Simulation summary

We ran one-shot HSE06 on r²SCAN+rVV10 orbitals and geometries on a free-standing (110) film of 4 cation layers cut from α-PbO2-type (Pbcn) GeO2 (indexed on a 4.3 × 5.3 × 4.8 Å cell, with 2 HF taken up on each face per 33 Å² cell) (remark: not checked against measurements; sensitive to the arrangement of H) and found that its change in ionisation energy from the bare film (from the bulk band edge, mean of both faces) is 0.29 eV.
When a free-standing (001) film of 6 cation layers cut from antipolar orthorhombic (Pbca) Hf0.5Zr0.5O2 (indexed on a 10.0 × 5.2 × 5.1 Å cell, Hf and Zr in alternate planes, with 2 HF taken up on each face per 53 Å² cell) is calculated with r²SCAN+rVV10 (remark: not checked against measurements; the bare film is only metastable; sensitive to the arrangement of H), the change in ionisation energy from the bare film (from the bulk band edge, mean of both faces) is -0.03 eV.
We ran one-shot HSE06 on r²SCAN+rVV10 orbitals and geometries on a 10-cation-layer free-standing slab of F-43m zinc blende ZnO bounded by (110) faces (indexed using lattice parameters 4.5, 4.5 and 4.5 Å, 2×2 simulation cell, 3 H2O per 58 Å² added to each of the two surfaces) (remark: not checked against measurements; sensitive to the arrangement of H) and found that its change in ionisation energy from the bare film (from the bulk band edge, mean of both faces) is -1.39 eV.
We ran one-shot HSE06 on r²SCAN+rVV10 orbitals and geometries on a free-standing (101) film of 8 cation layers cut from polar orthorhombic (Pca21) ZrO2 (polar axis c, at +1.5% biaxial strain, with 1 × (OH⁻ added on the positive face and H⁺ added on the negative face) per 38 Å² cell) (remark: not checked against measurements; the bare film is only metastable; sensitive to the arrangement of H) and found that its change in ionisation energy from the bare film (from the bulk band edge, mean of both faces) is 0.08 eV.
We ran HSE06 on r²SCAN+rVV10 geometries on a free-standing (001) film of 6 cation layers cut from tetragonal (P42/nmc) HfO2 (indexed on a 3.6 × 3.6 × 5.2 Å cell, with 2 HF taken up on each face per 25 Å² cell) (remark: not checked against measurements; the bare film is only metastable; it may have no barrier to the lower form; sensitive to the arrangement of H; only metastable) and found that its change in ionisation energy from the bare film (from the bulk band edge, mean of both faces) is -0.36 eV.